Simulation summary

DFT-r2SCAN gives a tungsten interstitial defect in monoclinic Al7 In1 N8 (Cm) (chemically ordered alloy) a Bader charge of the W atom in charge state +6 of 2.50 e, a Bader charge of the W atom in charge state +5 of 2.10 e, a Bader charge of the W atom in charge state +2 of 0.85 e, a Bader charge of the W atom in charge state +1 of 0.29 e and a Bader charge of the W atom in charge state 0 of -0.21 e.